r²SCAN predicts that AlIn3As2Sb2 [P3m1] has an enthalpy of formation of -0.29 eV atom⁻¹.
GGA-PBEsol predicts that Zn3Cd2O5 [I-4m2] has an enthalpy of formation of -1.26 eV atom⁻¹.
BEEF-vdW gives Ru3Ir5 [P4/mmm] an enthalpy of formation of -0.03 eV atom⁻¹.
r2SCAN+SOC gives BiCsSTe [R3m] an enthalpy of formation of -0.74 eV atom⁻¹.
r²SCAN predicts that Cs5CuO2Te [P4/mmm] has an enthalpy of formation of -1.20 eV atom⁻¹.
r2SCAN-L gives Ta2WAl [Fm-3m] an enthalpy of formation of -0.04 eV atom⁻¹.
MS-PBEl gives TiSiO4 [I-4m2] an enthalpy of formation of -2.74 eV atom⁻¹.
PET-OMat-S (machine-learned potential) gives Rb2CAs2 [C2/m] an enthalpy of formation of -0.01 eV atom⁻¹.
HSE gives V6AlSb [Pm-3] (remark: doubtful: it includes the strain energy of another functional's geometry) an enthalpy of formation of -0.25 eV atom⁻¹.
r²SCAN predicts that SnNi2In [P4/mmm] has an enthalpy of formation of -0.03 eV atom⁻¹.
vdW-DF-C09 predicts that RbLiCu2Br4 [I222] has an enthalpy of formation of -1.19 eV atom⁻¹.
r²SCAN predicts that YScIn2N4 [R-3m] has an enthalpy of formation of -1.01 eV atom⁻¹.
optPBE-vdW predicts that Ba5SSe4 [Immm] has an enthalpy of formation of -2.21 eV atom⁻¹.
r2SCAN+rVV10 gives Mn6Ta3ZrHf2 [Cmmm] an enthalpy of formation of -0.08 eV atom⁻¹.
GGA-PBEsol gives CuPtPTe2 [Cmc21] an enthalpy of formation of -0.24 eV atom⁻¹.
DFT-LDA gives Rb2TiBr6 [I4/m] an enthalpy of formation of -1.92 eV atom⁻¹. Experimentally, Rb2TiBr6 (Fm-3m) has a formation enthalpy of -1517 kJ/mol.
GGA-PBEsol gives Pd2SrBaAs2 [P-3m1] an enthalpy of formation of -0.95 eV atom⁻¹.
PET-OMat-S (machine-learned potential) gives AgCu [P-3m1] an enthalpy of formation of 0.10 eV atom⁻¹.
MACE-MPA-0 (machine-learned potential) predicts that Zn2Sn2PAs3 [C2] has an enthalpy of formation of -0.20 eV atom⁻¹.
DFT-LDA gives Sr3Ca3As4P2 [P-62m] (remark: doubtful: it includes the strain energy of another functional's geometry) an enthalpy of formation of -1.18 eV atom⁻¹.
HSE predicts that AuPt2Sn [P4/mmm] has an enthalpy of formation of -0.31 eV atom⁻¹.
PET-OMat-S (machine-learned potential) gives Zn3Mg3Se4Te2 [P3m1] an enthalpy of formation of -0.88 eV atom⁻¹.
GGA-PBEsol gives Sn4V4Zr3Hf [Amm2] an enthalpy of formation of -0.31 eV atom⁻¹.
r²SCAN predicts that Tl2HSBr [P4mm] has an enthalpy of formation of -0.59 eV atom⁻¹.